DFT results

* antipolar Pbca Hf0.5Zr0.5O2 (010) slab in vacuum (4 cation layers), orientation given in the axes of a 10.0 × 5.2 × 5.1 Å cell, Hf planes alternating with Zr planes, both faces clean: r2SCAN+rVV10 (remark: not checked against measurements) ⟨q_Bader⟩ of cations in cation layer 1 (surface layer = 1, average of both faces) 2.58 e, ⟨q_Bader⟩ of cations in cation layer 2 (surface layer = 1, average of both faces) 2.67 e
* slab model of the orthorhombic Pca21 HfO2 (110) surface (free-standing, 8 cation layers), polar axis ∥ c, surface O-to-Cl exchange (2 Cl per O) at a coverage of 1 exchanged O per 36 Å² on each face: r2SCAN+rVV10 (remark: not checked against measurements) ⟨q_Bader⟩ of cations in cation layer 1 (surface layer = 1, average of both faces) 2.60 e, ⟨q_Bader⟩ of cations in cation layer 2 (surface layer = 1, average of both faces) 2.64 e, ⟨q_Bader⟩ of cations in cation layer 3 (surface layer = 1, average of both faces) 2.66 e, ⟨q_Bader⟩ of cations in cation layer 4 (surface layer = 1, average of both faces) 2.66 e